Calculated properties

Q: What does HSE06 give for Rh on Al's site in Al2SbAs (P-4m2) (an ordered alloy)?
A: The distance between Rh and its nearest neighbor As in the +1 charge state is 2.41 Å, the off-center displacement of Rh (charge state +1) is 0.25 Å, the distance between Rh and its nearest neighbor As in the 0 charge state is 2.40 Å, the off-center displacement of Rh (charge state 0) is 0.36 Å, the distance between Rh and its nearest neighbor As in the -1 charge state is 2.45 Å and the off-center displacement of Rh (charge state -1) is 0.27 Å.